Calculated properties

According to r2SCAN meta-GGA, an extra Rh atom in organosilicate glass (SiCOH) with one methyl group to three Si (q = -1, ensemble mean over amorphous models, lowest-energy site in each) (remark: this method missed its lab check; the glass is a bond-switching model) has a distance from Rh to its nearest neighbor of 1.93 Å.